First-principles data

Within HSE, arsenic at the iridium position in IrAl3 (#194) (x_As = 5.56%) is found to have a density of states within about 0.4 eV of the Fermi level of 0.190 states/eV per atom. Pd4CdGa (#1) was studied in r²SCAN, where its density of states within about 0.4 eV of the Fermi level equals 0.315 states/eV per atom and its energy of mixing from Pd2Cd and Pd2Ga in the C2/m structure equals 5.313 meV/atom.